DFT results

crystal & system & functional & remark & result \\
\hline
OH-covered SiO$_{2}$ (0001) surface (α-quartz model) with 9.7 silanediol-type hydroxyls per nm², counted as OH & etch step (*O)Si(OH)3 + HCOOH(g) → *OH + Si(OCHO)(OH)3(g) (HCOOH breaking the last Si-O back bond; once the site has reacted with 1 H2O), simulation cell with a 1.44 nm² cross-section parallel to the surface & HSE06-D3(BJ)//r²SCAN+rVV10 & r2SCAN+rVV10 missed its lab check on barriers & E$_{a}$ from the adsorbed state 2.35 eV; transition-state energy vs. reactants at infinite separation 1.58 eV; energy barrier of the back reaction from the adsorbed products 1.80 eV \\
H/Si(110) (1 H on each first-layer Si) & reaction Si-H* + AsH3 → Si-AsH2* + H2, cell footprint 1.25 nm² & HSE06-D3(BJ)//r²SCAN+rVV10 & r2SCAN+rVV10 missed its lab check on barriers & activation barrier relative to the adsorbed state 2.09 eV; E$_{TS}$ − E(separated reactants) 1.86 eV \\
Si$_{0.5}$Ge$_{0.5}$(100)(2×1) with two H per dimer (one on each atom) & etch step (*Ge)2SiH2 → the surface without it + SiH2(g) (SiH2 leaving; once the site has reacted with 1 H2), Si site with initial bond lengths Si-H 1.49, 1.49 Å and Si-Ge 2.38, 2.38 Å, breaking the 2.38 Å bond, 1.22 nm² cell & RPBE//r²SCAN+rVV10 & r2SCAN+rVV10 missed its lab check on barriers; no saddle was found; one random arrangement of the alloy & activation energy barrier 3.22 eV \\
clean (100)-oriented TiN surface & reaction InMe3 → InMe2* + Me* (InMe3 = trimethylindium), cell footprint 1.16 nm² & optB88-vdW//r²SCAN+rVV10 & r2SCAN+rVV10 missed its lab check on barriers; a structure isn't fully relaxed & activation barrier relative to the adsorbed state 0.60 eV; E$_{TS}$ − E(separated reactants) -0.67 eV \\
amorphous HfO$_{2}$ with 6.7 OH/nm² & reaction PH2(tBu) → C4H10P* + H* (by P-H scission, with the H going to the surface's O; PH2(tBu) = (tert-butyl)phosphine), cell footprint 1.19 nm² & optB88-vdW//r²SCAN+rVV10 & r2SCAN+rVV10 missed its lab check on barriers; one patch of a glass that a learned potential made; other bonds change too & activation barrier relative to the adsorbed state 1.18 eV; E$_{TS}$ − E(separated reactants) 0.10 eV \\
pristine Ir(111) surface & reaction C5H5* → C5H4* + H* (ligand's decomposition on a metal; following CpH → C5H5* + H), cell cross-section 1.02 nm² parallel to the surface & RPBE//r²SCAN+rVV10 & - & activation energy barrier (E$_{a}$) 1.25 eV; energy barrier of the reverse step 0.39 eV \\
amorphous Si3N4 with 4.3 NH2 and 4.3 NH per nm² & reaction [C4H8O]* + Mo(PhEt)2 → [C4H8O]Mo(PhEt)* + PhEt (Mo(PhEt)2 = bis(ethylbenzene)molybdenum) at a full inhibitor layer of butanal (bound by butanal → C4H8O*; 0.9 per nm²), 1.16 nm² cell & HSE06-D3(BJ)//r²SCAN+rVV10 & not checked against measurements; crowded by its periodic images; from a constrained structure, not a true saddle; its edge-sharing tetrahedra may be unusually reactive; one patch of a glass that a learned potential made; the slab has a lower form & activation barrier relative to the adsorbed state 2.38 eV \\
pristine W(110) & reaction C5HF6O2* + H2 → Hhfac + H* at a full inhibitor layer of hexafluoroacetylacetone (enol) (bound by Hhfac → C5HO2F6* + ½ H2; 2.0 per nm²), cell footprint 1.48 nm² & r²SCAN+rVV10 & this method missed its lab check on layers' densities and losses; the adsorbed molecule has a nearly broken bond & activation barrier relative to the adsorbed state 1.40 eV \\